Within r2SCAN, a-InGaZnO (In:Ga:Zn = 1:1:2) with one O atom replaced by N (charge -1, as a nitride ion, with N bonded to Zn at 1.93 Å, Zn at 1.99 Å, In at 2.08 Å, In at 2.13 Å) (remark: a learned potential made the glass) is found to have a highest local vibrational mode frequency of the defect (harmonic, frozen host) of 630 1/cm and a Bader charge q_Bader of that N of -1.52 e.
amorphous indium gallium zinc oxide (In:Ga:Zn = 4:2:3 in atomic ratio) with interstitial oxygen (charge -2, as an oxide ion, with O bonded to Zn at 2.05 Å, Zn at 2.08 Å, In at 2.19 Å, In at 2.34 Å) was studied in r2SCAN (remark: a learned potential made the glass), where its highest local vibrational mode frequency of the defect (harmonic, frozen host) equals 480 1/cm and its Bader charge q_Bader of that O equals -1.29 e.
Within r2SCAN, amorphous gallium zinc oxide (1:2 Ga:Zn) with one O replaced by N (charge state -1, nitride ion, bond lengths N–Ga 1.88 Å and N–Zn 1.93, 1.95 and 1.96 Å) (remark: a learned potential made the glass) is found to have a highest local vibrational mode frequency of the defect (harmonic, frozen host) of 672 1/cm and a Bader charge q_Bader of that N of -1.52 e.
Within r2SCAN, a-InGaZnO (In:Ga:Zn = 2:1:2) with one O atom replaced by N (charge state -1, nitride ion, bond lengths N–Ga 1.90 Å and N–Zn 1.92, 1.97 and 1.97 Å) (remark: a learned potential made the glass) is found to have a highest local vibrational mode frequency of the defect (harmonic, frozen host) of 680 1/cm and a Bader charge q_Bader of that N of -1.51 e.
Within r2SCAN, F on O's site in amorphous In-Zn oxide (In:Zn = 5:1) (charge +1, as a fluoride ion, with F bonded to In at 2.18 Å, In at 2.27 Å, In at 2.28 Å) (remark: a learned potential made the glass) is found to have a highest local vibrational mode frequency of the defect (harmonic, frozen host) of 369 1/cm and a Bader charge q_Bader of that F of -0.81 e.
a-InGaZnO (In:Ga:Zn = 2:2:1) with one O atom replaced by F (charge +1, as a fluoride ion, with F bonded to Ga at 1.90 Å, Ga at 1.98 Å, In at 2.52 Å) was studied in r2SCAN (remark: a learned potential made the glass), where its highest local vibrational mode frequency of the defect (harmonic, frozen host) equals 474 1/cm and its Bader charge q_Bader of that F equals -0.80 e.
Within r2SCAN, interstitial Cl in amorphous In-Zn oxide (In:Zn = 1:2) (charge -1, as a chloride ion, with Cl bonded to Zn at 2.30 Å, Zn at 2.43 Å, Zn at 2.46 Å, In at 2.92 Å) (remark: a learned potential made the glass) is found to have a highest local vibrational mode frequency of the defect (harmonic, frozen host) of 259 1/cm and a Bader charge q_Bader of that Cl of -0.65 e.
amorphous indium gallium zinc oxide (In:Ga:Zn = 3:1:2 in atomic ratio) with interstitial fluorine (charge -1, as a fluoride ion, with F bonded to Zn at 2.02 Å, Zn at 2.07 Å, In at 2.31 Å) was studied in r2SCAN (remark: a learned potential made the glass), where its highest local vibrational mode frequency of the defect (harmonic, frozen host) equals 384 1/cm and its Bader charge q_Bader of that F equals -0.81 e.